First-principles data

r²SCAN predicts that W substituting for Ti at the (131) twin boundary in C54 TiSi2 (1.37 solute atoms per nm², with a the shortest axis and c the longest) (remark: not checked against measurements; the solute's site lies off the boundary plane) has a ΔE_seg, most stable site, referenced to the like site in bulk TiSi2 (negative for binding) of 0.09 eV.